First-principles data

In the lab, InP (F-43m) shows an ionisation energy of 5.65 eV ((100) face, cleaned and annealed surface, UV photoemission).
Q: What does r2SCAN+D3(BJ)-ATM give for the (100) surface plane of indium phosphide (InP) (space group P4$_{2}$/mnm) (film 10.8 angstroms in thickness)?
A: The IP is 5.48 eV.

Task: estimate the DFT (PBEsol) result for the (110) surface plane of Mg$_{3}$ZrAu$_{2}$ (space group Pmc2$_{1}$) (film 4.0 angstroms in thickness) (remark: doubtful).
Answer: density of states N(E) averaged over approximately E$_{F}$ ± 0.2 eV 0.835 states/eV per atom

Q: What does hybrid DFT (HSE06) give for Cd substituting for Pd (next to 2 Ga, 2 Ge and 7 Pd) in Pd8GaGe2 (space group Immm) (6.25% Cd)?
A: The density of states N(E) averaged over approximately E$_{F}$ ± 0.4 eV is 0.238 states/eV per atom.

Q: What does DFT (r2SCAN) give for a neutral vacant Zr site (Vac$_\text{Zr}$) (next to 1 Nb, 12 Zn and 3 Zr) in HfZr$_{2}$NbZn$_{8}$ (space group Cm) (supercell of 36 atoms)?
A: The density of states N(E) averaged over approximately E$_{F}$ ± 0.4 eV is 0.754 states/eV per atom.

Q: What does DFT (PBEsol) give for a neutral As-on-Nb antisite defect (As$_\text{Nb}$) (site 2 of 5) in Nb$_{8}$AsP$_{7}$ (space group Cmm2) (supercell of 32 atoms)?
A: The density of states N(E) averaged over approximately E$_{F}$ ± 0.4 eV is 0.361 states/eV per atom.

Q: What does optB88-vdW give for a 2D form of Pt$_{2}$Se$_{3}$Te (space group P2/m) (1-layer)?
A: The conduction band minimum below the vacuum level is 4.74 eV.

Task: estimate the r2SCAN+D4 result for the (100) surface of MgCd2Hg2S5 (space group I-4m2) (6.2 Å film).
Answer: conduction band minimum below the vacuum level 4.27 eV

Q: What does DFT (PBEsol) give for the (110) surface plane of Au$_{8}$Ag$_{3}$In$_{2}$ (space group Cmmm) (film 14.0 angstroms in thickness) (remark: doubtful)?
A: The density of states N(E) averaged over approximately E$_{F}$ ± 0.2 eV is 0.306 states/eV per atom.

Q: What does DFT (PBEsol) give for a P dopant on a Ge site (P$_\text{Ge}$) (next to 4 Si) in Sn$_{2}$Si$_{5}$C$_{4}$Ge$_{3}$ (space group Cm) (doped with 11.1% phosphorus)?
A: The density of states N(E) averaged over approximately E$_{F}$ ± 0.4 eV is 0.195 states/eV per atom.

Q: What does rMGGAC give for a Bi dopant on a Se site (Bi$_\text{Se}$) in Hg$_{3}$Se$_{2}$Cl$_{2}$ (space group I2$_{1}$3) (1-in-8 replacement)?
A: The total magnetization of the cell is 1 μ_B and the largest local spin magnetic moment μ$_{spin}$ is 0.250 μ_B.

Task: estimate the hybrid DFT (HSE06) result for MgRh2Pt (space group P4/mmm).
Answer: density of states N(E) averaged over approximately E$_{F}$ ± 0.4 eV 0.477 states/eV per atom

Q: What does DFT (r2SCAN) give for a neutral Ag interstitial in Ag6TeO8 (space group R-3) (30-atom cell)?
A: The largest host-atom relaxation distance is 1.369 angstrom.

Task: estimate the r2SCAN+SOC result for a neutral vacant S site (Vac$_\text{S}$) (5-fold site) in Sc$_{6}$ZrS$_{8}$ (space group Fm-3m) (supercell of 30 atoms).
Answer: density of states N(E) averaged over approximately E$_{F}$ ± 0.4 eV 0.476 states/eV per atom

Task: estimate the r2SCAN+D3(BJ)-ATM result for the (110) surface plane of RhCu$_{8}$ (space group I4/mmm) (film 21.5 angstroms in thickness).
Answer: E$_{surf}$ 2.04 J m-2

Task: estimate the DFT (PBEsol) result for Fe$_{4}$NiAl$_{3}$ (space group Cmmm).
Answer: heat of formation -0.21 eV atom⁻¹

Q: What does TM give for a neutral Mn-on-Sb antisite defect (Mn$_\text{Sb}$) in CrMnSb$_{2}$O$_{8}$ (space group Cmmm) (supercell of 24 atoms) (remark: not the ground state)?
A: The total magnetization of the cell is 16 μ_B and the largest local spin magnetic moment μ$_{spin}$ is 3.308 μ_B.

Task: estimate the DFT (PBEsol) result for a neutral Zr-on-Sc antisite in ScZr4Zn5 (space group P4/mmm) (40-atom cell, from the pure elements).
Answer: defect formation energy 0.17 eV

Task: estimate the vdW-DF-cx result for a neutral vacant Se site (Vac$_\text{Se}$) (site 3 of 4) in TaSn$_{2}$S$_{2}$Se$_{4}$ (space group P3m1) (relative to the pure elements, supercell of 36 atoms) (remark: doubtful: it includes the strain energy of another functional's geometry).
Answer: defect formation energy 1.29 eV

Task: estimate the hybrid DFT (HSE06) result for a neutral vacant P site (Vac$_\text{P}$) (site 4 of 4) in GaAl$_{7}$P$_{4}$As$_{4}$ (space group P1) (relative to the pure elements, supercell of 32 atoms) (remark: doubtful: it includes the strain energy of another functional's geometry).
Answer: defect formation energy 4.15 eV

Task: estimate the DFT (PBEsol) result for a neutral vacant vanadium site (Va$_\text{V}$) (8-fold site) in V$_{4}$Mo$_{3}$Fe (space group P4/mmm) (supercell of 32 atoms).
Answer: avg. 1NN radial relaxation around the defect (+ outward, − inward) -0.042 angstrom and largest host-atom relaxation distance 0.043 angstrom

Task: estimate the SOGGA result for the (010) surface plane of CuCdAlTe$_{3}$ (space group Cm) (film 4.3 angstroms in thickness).
Answer: IP 4.93 eV

Q: What does r2SCAN+SOC give for BaCaLa (space group P4/nmm)?
A: The heat of formation is 0.05 eV atom⁻¹.

Task: estimate the MACE-MPA-0 (machine-learned potential) result for NbNiSn (space group F-43m).
Answer: volume 17.9 Å3/atom

Q: What does WC give for Fe substituting for Sn in SrSnO3 (space group Imma) (1 in 6) (remark: doubtful: it includes the strain energy of another functional's geometry)?
A: The substitutional energy is 1.50 eV.

Task: estimate the hybrid DFT (HSE06) result for a 2D form of InGeS$_{3}$.
Answer: calculated width of the largest electronic gap close to E$_{F}$ 1.650 eV and calculated gap between the highest occupied and lowest unoccupied levels 1.650 eV

Q: What does hybrid DFT (HSE06) give for BaAg$_{2}$Te$_{2}$ (space group Pnma)?
A: The calculated width of the largest electronic gap close to E$_{F}$ is 1.457 eV and the calculated gap between the highest occupied and lowest unoccupied levels is 1.457 eV.

Q: What does N12-SX give for a (10-10)-oriented film of AlSiO$_{3}$ (thickness: approx. 8 Å, indexing: ordered cell)?
A: The IP is 6.75 eV.

Q: What does hybrid DFT (HSE06) give for the (11-20) surface plane of MnFe$_{2}$Ni (space group P-6m2) (film 3.7 angstroms in thickness)?
A: The density of states N(E) averaged over approximately E$_{F}$ ± 0.2 eV is 0.290 states/eV per atom, the spin polarization near E$_{F}$ is -21.52 % and the largest local spin magnetic moment μ$_{spin}$ is 4.055 μ_B.

Q: What does HISS give for the (0001) surface plane of Pt$_{7}$Pd$_{2}$ (space group P-31m) (film 13.5 angstroms in thickness)?
A: The density of states N(E) averaged over approximately E$_{F}$ ± 0.2 eV is 1.119 states/eV per atom.

Task: estimate the DFT (PBEsol) result for a (100)-oriented film of ZrMnPt$_{2}$ (thickness ~8 Å, Fe replacing the outermost Mn atoms).
Answer: work function Φ 4.28 eV

Q: What does DFT (r2SCAN) give for Nb$_{3}$Mo$_{3}$Pt$_{2}$ (space group R32)?
A: The crystal density is 12.11 g/cm^3, the average nearest-neighbor distance ⟨d$_{NN}$⟩ is 2.608 angstrom, the unit-cell parameter a is 7.170 angstrom, the length of lattice vector c is 8.842 angstrom, the average distance d$_{avg}$ from Mo to the 14 nearest atoms is 2.951 angstrom and the average distance d$_{avg}$ from Nb to the 14 nearest atoms is 2.958 angstrom.

Q: What does DFT (r2SCAN) give for the (110) surface plane of IrNiCuAl (space group F-43m) (film 4.1 angstroms in thickness)?
A: The density of states N(E) averaged over approximately E$_{F}$ ± 0.2 eV is 0.914 states/eV per atom.